## Sc3Cu2Zn (space group #164), neutral Va(Sc) center (next to 4 Cu and 4 Zn), 36-atom simulation cell, with respect to the elemental phases
r2SCAN meta-GGA results
energy of formation: 2.33 eV

## CsKS (space group #129), neutral Va(K) center, 24-atom simulation cell, with respect to the elemental phases
HSE06 hybrid DFT results
remark: doubtful: it includes the strain energy of another functional's geometry
energy of formation: 2.87 eV

## In6GaNAs6 (space group #8), neutral In(As) center (site 3 of 6), 42-atom simulation cell, with respect to the elemental phases
r2SCAN meta-GGA results
energy of formation: 2.32 eV

## In3N2As (space group #8), neutral Va(In) center (site 4 of 6), 36-atom simulation cell, with respect to the elemental phases
HSE06 hybrid DFT results
remark: doubtful: it includes the strain energy of another functional's geometry
energy of formation: 5.41 eV

## BaZn3Ga (space group #107), neutral Va(Zn) center (4-fold site), 25-atom simulation cell, with respect to the elemental phases
DFT (PBEsol) results
energy of formation: 0.60 eV

## half-Heusler NbIrGe (space group F-43m), neutral Ge vacancy, 48-atom cell, from the pure elements
r2SCAN meta-GGA results
energy of formation: 5.02 eV

## LiBa3Nb2O9 (space group #164), neutral Va(O) center (next to 2 Nb), 45-atom simulation cell, with respect to the elemental phases
MACE-MPA-0 (machine-learned potential) results
energy of formation: 0.04 eV

## FeAl3Si2 (space group #108), neutral Va(Fe) center, 24-atom simulation cell, with respect to the elemental phases
r2SCAN meta-GGA results
energy of formation: 2.56 eV

## RbGaSbH (space group P3m1), neutral Ga-on-Sb antisite, 36-atom cell, from the pure elements
DFT (PBEsol) results
energy of formation: 1.46 eV

## CsGaBiH (space group #156), neutral Va(Cs) center, 36-atom simulation cell, with respect to the elemental phases
PET-OMat-S (machine-learned potential) results
energy of formation: 1.51 eV

## Hf3SnSSe7 (space group #156), neutral Va(Se) center (site 3 of 7), 36-atom simulation cell, with respect to the elemental phases
MACE-MPA-0+D3(BJ) (machine-learned potential) results
energy of formation: 3.21 eV

## Sc6Si2Te3Se (space group P-1), neutral Sc-on-Si antisite, 36-atom cell, from the pure elements
HSE06 hybrid DFT results
remark: doubtful: it includes the strain energy of another functional's geometry
energy of formation: 4.09 eV

## Y5Sc3Sb8 (space group #166), neutral Va(Sb) center (next to 3 Sc and 3 Y), 32-atom simulation cell, with respect to the elemental phases
PET-OMat-S (machine-learned potential) results
energy of formation: 3.01 eV

## Ti2ZnAl3 (space group #194), neutral Va(Ti) center, 36-atom simulation cell, with respect to the elemental phases
MACE-MPA-0 (machine-learned potential) results
energy of formation: 2.31 eV

## KNaSn2Cl6 (space group #146), neutral Sn(i) center, 30-atom simulation cell, with respect to the elemental phases
r2SCAN meta-GGA results
remark: doubtful: it includes the strain energy of another functional's geometry
energy of formation: 1.57 eV

## ordered AlP0.875As0.125 (space group #38), neutral Va(P) center (site 2 of 5), 32-atom simulation cell, with respect to the elemental phases
r2SCAN meta-GGA results
energy of formation: 4.69 eV